Q: What does HSE06 + transition-state theory with r2SCAN prefactors give for interstitial H in amorphous In-Ga-Sn-Zn oxide (In:Ga:Sn:Zn = 2:1:1:2) (N = 145 atoms, sample 5) (remark: a learned potential made the glass; the activation energy is too high, to judge by measurements on In-Ga-Zn oxides)?
A: The activation energy Ea for diffusion of the defect with charge +1 between 100 and 400 °C is 1.30 eV and the Arrhenius pre-exponential of the diffusivity as log10(D0 in cm²/s), q = +1, T = 100–400 °C is -0.9.

Task: estimate the r2SCAN+rVV10 result for polar orthorhombic (Pca21) Hf0.5Zr0.5O2 with Sn on 6.25% of the cation sites (in-plane cell vectors of the polar phase's (111) plane scaled by +2% biaxial strain, own orientation of lowest energy, one special quasi-random Hf15Zr15Sn2O64 cell).
Answer: cell volume divided by the number of cation sites 34.33 Å3 and half the trace of the in-plane stress tensor (tensile positive) 5.8 GPa

Q: What does HSE06-D3(BJ)//r2SCAN+rVV10 give for the etch step (*NH)SiF(CH3)2 + H2O(g) → *NH2 + SiF(CH3)2(OH)(g) (H2O breaking the last Si-N back bond) on hydroxylated α-cristobalite SiO2(101) (4.9 OH/nm², single silanols) (1.63 nm² supercell)?
A: The calculated HOMO–LUMO gap of the thin slab before the step, including surface states is 6.88 eV, the slab valence band maximum (VBM) including surface states, relative to vacuum, before reaction is -7.91 eV, the pre-reaction lowest unoccupied energy level of the slab with respect to vacuum is -1.03 eV, the calculated thin-slab band gap including surface states after the reaction step and removal of any gaseous product is 6.97 eV, the E_HOMO − E_vac of the slab (after the step, any gaseous product desorbed) is -8.25 eV and the lowest unoccupied energy level of the slab relative to vacuum after the reaction step and removal of any gaseous product is -1.29 eV.

Q: What does LAK on r2SCAN+rVV10 geometries give for 2H-WSe2 (space group P63/mmc) with P replacing 1% of the Se atoms (3.2×10²⁰ cm⁻³) (bulk layered structure, periodically repeated neutral impurities, r2SCAN+rVV10 lattice of the pure host, spin-orbit coupling not included) (remark: not checked against measurements)?
A: The ratio of free-hole concentration to dopant concentration is 1.

Q: What does rev-vdW-DF2//r2SCAN+rVV10 give for the etch step (*N)SiF3 + HF(g) → *NH + SiF4(g) (HF breaking the last Si-N back bond; once the site has reacted with 2 HF; the site also has a dative bond) on (0001) surface of β-Si3N4 with 6.0 NH2 nm⁻² and 6.0 NH nm⁻² (surface unit cell of 1.50 nm²) (remark: r2SCAN+rVV10 missed its lab check on barriers; a higher saddle may lie on the way; other bonds change too; the reference surface relaxed to a lower form; the saddle covers only a later part of the step)?
A: The Ea from the adsorbed state is 0.88 eV, the ΔETS (relative to the separated reactants) is 0.13 eV and the overall barrier including desorption (largest rise from any state to a later one) is 0.88 eV.

Task: estimate the rev-vdW-DF2 result for gaseous Au3(C5HF6N2)3 (C5HF6N2 has SMILES FC(F)(F)c1cc(C(F)(F)F)[n-]n1) (from the crystal with space group P-1, 2 formula units per primitive cell).
Answer: electric dipole moment 0.06 D and mean Au-N bond length 2.002 Å

Task: estimate the LDA result for a (111) superlattice of perovskite SrZrO3 and BaZrO3 (2 and 2 cation planes in turn, stress-free, space group P-1, pseudocubic axes a ≤ b ≤ c, single domain at 0 K and fixed strain) (remark: not checked against measurements).
Answer: minimum principal static relative permittivity 32.7, middle eigenvalue of ε_static 38.4 and highest principal value of the static permittivity tensor 48.2

Task: estimate the r2SCAN+rVV10//rev-vdW-DF2 result for the dissociation of adsorbed (CH3)3CNH2 into adsorbed CH3C(CH2)(CH3)NH2 and H on I-precovered Mo(110) (5.3 I atoms per nm²) (1.12 nm² surface supercell) (remark: the same calculation in rev-vdW-DF2 missed its lab check on clean surfaces' barriers; any barrier to entering the layer is left out).
Answer: energy of the activated complex relative to the reactant in the gas phase 0.06 eV

Task: estimate the r2SCAN result for a Ga atom (bonded to 4 O; 3.93 Å from the defect) at an O vacancy (charge +2; the missing O was bonded to 2 Ga and 1 Zn; nearest metals Ga at 1.9 Å, Zn at 2.1 Å, Ga at 2.6 Å, Ga at 3.4 Å and Ga at 3.4 Å) in amorphous InGaZnO_x (In/Ga/Zn molar ratio 1/4/1) (remark: such values missed their lab check; a learned potential made the glass; includes a lasting rearrangement of the glass).
Answer: ⁷¹Ga NMR quadrupolar coupling parameter C_Q 17.8 MHz and electric field gradient asymmetry parameter 0.65

Q: What does ωB97M-V/SMD//B3LYP-D4 with no outer waters give for the aqueous conversion of [Sn(C2H7NO)(OH)(H2O)]⁺ (distorted seesaw, singlet, ligand bound by 1 alcohol OH and 1 amine N, protonated at coordinated alcohol O) to [Sn(C2H7NO)(OH)]⁺ (trigonal pyramidal, singlet, ligand bound by 1 alcohol OH and 1 amine N, protonated at coordinated alcohol O) (balanced by liquid water; ligand, in any protonation state: ethanolamine) (remark: not checked against measurements)?
A: The standard Gibbs energy change at 25 °C is 1.5 kJ mol⁻¹.

Task: estimate the r2SCAN with half a core hole result for an O atom (neighbours In at 2.07 Å (which has 5 O), In at 2.14 Å (6 O), In at 2.20 Å (6 O)) in a-InZnO (In:Zn = 2:1) (defect-free, melt-quenched sample 5, broadened by 1 eV, energy scale aligned to the experimental peak of ZnO) (remark: such values missed their lab check; a learned potential made the glass).
Answer: photon energy at which the O K-edge absorption cross section first reaches 0.25 Mb 530.77 eV, normalized first moment of the O K-edge XAS spectrum over 528–548 eV 538.17 eV, O K-edge XAS peak position (1st of 3 peaks) 533.6 eV, energy of the 2nd of 3 maxima in the oxygen K-edge X-ray absorption spectrum 538.3 eV and hν at O K-edge XAS peak 3 of 3 544.0 eV

Q: What does binary-encounter-Bethe (BEB) theory on G0W0 levels//ωB97X-D3(BJ) give for gaseous CH2SiMe3 (name: trimethylsilylmethyl radical) (remark: not checked against measurements)?
A: The electron collisional ionisation rate coefficient in a Maxwellian plasma with kT_e = 2 eV is 3.6e-16 m³/s, the electron collisional ionisation rate coefficient in a Maxwellian plasma with kT_e = 3 eV is 3.1e-15 m³/s, the electron collisional ionisation rate coefficient in a Maxwellian plasma with kT_e = 5 eV is 2.1e-14 m³/s and the electron collisional ionisation rate coefficient in a Maxwellian plasma with kT_e = 10 eV is 1.1e-13 m³/s.

Task: estimate the r2SCAN+rVV10 result for a free-standing (101) slab of polar orthorhombic (Pca21) ZrO2 with 4 cation layers (polar axis along c, clean surfaces) (remark: not checked against measurements; includes the effect of the field from its faces' net charge; it may have no barrier to the lower form; only metastable).
Answer: relative energy (vs. this slab's lowest-energy structure found) 109 meV per cation

Task: estimate the HSE06 result for Ti on Hf's site next to a vacancy of O in HfSiO4 [I41/amd] (charge +1, spin 1/2, about Cs symmetry, nucleus: O with 1 Si at 1.62 Å, 1 Hf at 2.09 Å and 1 Ti at 2.16 Å, 2.16 Å from the atom with the most spin, mean of 2 alike) (remark: the sign means little, as η is near 1).
Answer: e²qQ/h for ¹⁷O -2.78 MHz and asymmetry parameter η 0.90

Task: estimate the harmonic transition-state theory on rev-vdW-DF2 result for the reaction (CH3)3CNH2* → CH3C(CH2)(CH3)NH2* + H* on Rh(111) precovered with 1.9 (MeCp) per nm² (1.57 nm² cell) (remark: this method missed its lab check on clean surfaces' barriers; any barrier to entering the layer is left out; may be too fast, as any rise to the separated fragments isn't counted).
Answer: log10 of the unblocked reaction probability per gas-surface encounter at 300 °C (no blocking by the layer) -0.7

Task: estimate the r2SCAN+rVV10 result for Sr-doped antipolar orthorhombic Pbca ZrO2 with 6.25% Sr on the cation sites and 3.12% charge-compensating O vacancies on the O sites (in-plane cell vectors of the polar phase's (001) plane scaled by +2% biaxial strain, own orientation of lowest energy, one special quasi-random Zr30Sr2O62 cell) (remark: not checked against measurements).
Answer: ΔE relative to the polar Pca2_1 film -27.6 meV per formula unit

Q: What does RPBE + defect scattering theory give for interstitial O next to a vacancy of Al in Cu2Al3 [P-3m1] (vacancy on the 1a Al site) (remark: not checked against measurements; only metastable, as the same atoms are lower as a pair)?
A: The isotropic average of the dilute-limit defect resistivity per at.% is 25.3 μΩ cm per at.%.

Task: estimate the r2SCAN with a full core hole result for an O atom (neighbours Ga at 1.85 Å (which has 5 O), Ga at 1.87 Å (5 O), In at 2.21 Å (5 O)) in amorphous InGaZnO_x (In/Ga/Zn molar ratio 2/3/1) (defect-free, melt-quenched sample 8, broadened by 1 eV, energy scale aligned to the experimental peak of ZnO) (remark: such values missed their lab check; a learned potential made the glass).
Answer: photon energy at which the O K-edge absorption cross section first reaches 0.25 Mb 532.32 eV, normalized first moment of the O K-edge XAS spectrum over 528–548 eV 538.72 eV, O K-edge XAS peak position (1st of 3 peaks) 534.3 eV, energy of the 2nd of 3 maxima in the oxygen K-edge X-ray absorption spectrum 539.2 eV and hν at O K-edge XAS peak 3 of 3 545.9 eV

Q: What does r2SCAN+rVV10 give for a gain peak (mostly the O-H stretch of hydrogen-bonded OH bonded to Ga and In) in the infrared difference spectrum (after less before, reacting groups only, field normal to the surface, 20 cm-1 line width) of the step O-H* + O-MoO2Cl* → (O)2MoO2* + HCl (earlier: MoO2Cl2 binds at O-H and loses Cl as HCl) on InGaZnO4 (amorphous, surface OH: 6.9 nm⁻²) (1.2 nm² supercell) (remark: not checked against measurements; one small patch, and a learned potential made the glass; the product may have lower forms)?
A: The increase in IIR per cell, reported as one line of the same peak amplitude is 39 km/mol.

Q: What does PBE0-D3(BJ) on r2SCAN+rVV10 geometries give for the reaction Ti-O + H2S → Ti-SH + H-O of one molecule with one Ti-O bond in amorphous TiO2 (at one 1.94 Å bond picked as typical, with the attacked Ti bonded to 6 O, and the leaving O to 3 Ti at angles of 113° and 134° to the bond) (remark: a learned potential made the glass)?
A: The calculated supercell bandgap at the Γ point prior to insertion of the molecule is 4.97 eV.

Q: What does DD-r2SCAN give for a tantalum–silicon defect pair (TaHf–SiHf) in m-HfO2 (lowest-energy configuration for each charge state) (remark: its two charges lie on unlike sites or axes; not checked against measurements)?
A: The transition level ε(0/+1) measured from the VBM is 5.16 eV, the pressure derivative of the (+1/0) level position above the valence-band maximum is 33 meV/GPa and the pressure coefficient of EC − ε(+1/0) is -25 meV/GPa.

Task: estimate the HSE06 result for a titanium–fluorine defect pair (TiGa–FO) in β-Ga2O3 (charge +1, spin 1/2, on the O site with 3 Ga at a mean 1.91 Å and the Ga site with 6 O at a mean 2.00 Å, about C1 symmetry, nucleus: Ti with 5 O at 1.95 to 2.14 Å and 1 F at 2.14 Å, part of the defect and with the most spin) (remark: not checked against measurements).
Answer: ⁴⁷Ti QCC -32.3 MHz and asymmetry parameter η 0.56

Q: What does r2SCAN with half a core hole give for an O atom (neighbours Ga at 1.89 Å (which has 4 O), Zn at 2.05 Å (5 O), Ga at 2.08 Å (5 O), In at 2.14 Å (5 O)) in amorphous InGaZnO_x (In/Ga/Zn molar ratio 3/2/1) (defect-free, melt-quenched sample 5, broadened by 1 eV, energy scale aligned to the experimental peak of ZnO) (remark: not checked against measurements; a learned potential made the glass)?
A: The O K-edge absorption intensity at the top of peak 1 of 2 (as a cross section) is 0.98 Mb and the O K-edge absorption cross section at the 2nd of 2 peaks is 1.41 Mb.

Task: estimate the ωB97M-V/SMD//B3LYP-D4 with no outer waters result for the aqueous [V(C2H5NO2)(OH)(H2O)4]²⁺ ion (octahedral, triplet, ligand bound by 1 carboxyl O, protonated at amine N; ligand, in any protonation state: glycinate).
Answer: intrinsic atomic orbital (IAO) charge of the V atom 1.47 e, q_IAO(glycinate) 0.37 e, IAO charge on the hydroxide ligand -0.44 e, average H2O ligand charge (IAO) 0.15 e, IAO charge on the most positive H 0.444 e and spin population at the V center 2.00

Task: estimate the r2SCAN result for an extra Rh atom in methyl-doped organosilicate glass (SiCOH) at one CH3 to three Si (in charge state +1, mean value across supercells) (remark: the glass is a bond-switching model).
Answer: Bader atomic charge of Rh at the TS of the hop 0.73 e, N↑ − N↓ at the saddle point of migration 2 Bohr magnetons, closest-atom distance from Rh in the transition-state configuration for migration 2.22 Å and strain energy of the glass at the transition state of migration 0.49 eV

Task: estimate the r2SCAN result for Mn_Zn at the (10-10) IDB* inversion domain boundary in zinc oxide (ZnO) [#186] (defect charge of 0) (remark: not checked against measurements).
Answer: E_seg at the site nearest the fault plane, negative for binding -0.014 eV

Q: What does r2SCAN give for MgZnO2 (Pmc21) with Ge on 3.12% of the Zn sites (6.6×10²⁰ cm⁻³) (ordered alloy, periodic array of neutral dopants, at the undoped r2SCAN lattice, site symmetry m, no spin-orbit coupling) (remark: not checked against measurements; another form is close in energy, and other methods may prefer it)?
A: The change in VBM energy due to doping, with the host atom cores as reference is -0.003 eV, the Bloch character retained by the valence band edge is 91 % and the germanium character of the valence band edge is 0.0 %.

Task: estimate the HSE06-D3(BJ)//r2SCAN+rVV10 with a ωB97M-V cluster correction result for the reaction GeCl2(g) → GeCl2* (addition to dangling bonds; the Ge atom bridges the two sites) at the two atoms of one dimer (bare Ge and bare Ge) on Cl/Ge(001)-(2×1), Cl-covered everywhere but the reaction site (surface cell area 2.56 nm²) (remark: not checked against measurements).
Answer: reaction energy ΔE, separated reactants → product -0.91 eV

Task: estimate the r2SCAN-D4//ωB97X-D3(BJ) result for gaseous Hf(SH) (name: (sulfanyl)hafnium) (remark: not checked against measurements; the neutral has a lower form; this method's vertical and adiabatic electronic energies are in an impossible order, so at least one is poor).
Answer: EA_ad (rearranged anion structure) 2.89 eV

Task: estimate the HSE06 ΔSCF result for a Hf atom (bonded to 6 O at 1.95 to 2.49 Å; 0.8 Å into the amorphous SiO2 from the SiO2/HfO2 interface nearest the channel's lower face) in a stack of HfO2/SiO2 bilayer on (001)-oriented Si0.75Ge0.25 epitaxially strained to the Si lattice (remark: atoms' shifts narrowly missed their lab check; one small model of the interface; the alloy is an ordered stand-in; a final state kept from drawing electrons into an empty level; the frozen core made Hf's shifts 21% too large in test molecules; includes this model's interface dipole).
Answer: ΔEB(Hf 4f) referenced to the average line position inside the a-HfO2 layer 0.48 eV

Task: estimate the LAK on r2SCAN geometries result for an In atom (bonded to 6 O; 2.92 Å from the defect) at interstitial H (charge +1; as a hydroxyl; nearest metals Ga at 2.5 Å, Ga at 2.6 Å, In at 2.8 Å, Ga at 2.8 Å and In at 2.9 Å) in a-InGaO (In:Ga = 1:5) (remark: such values missed their lab check, which had only other elements; a learned potential made the glass).
Answer: quadrupole coupling constant C_Q of ¹¹⁵In -261 MHz

Q: What does ωB97X-D3(BJ) give for the reactant complex of the gas-phase reaction Mo((CH3)3CN)2(N(CH3)2)2 + SiH3OH → Mo((CH3)3CN)2(N(CH3)2)(OSiH3) + HN(CH3)2 (singlet; second reactant: a molecular model of a lone silanol, in its smallest model; surface modeled: silica)?
A: The r(H–N) for the bond made in the reaction is 1.83 Å and the H-N Mayer bond order (bond formed by the reaction) is 0.06.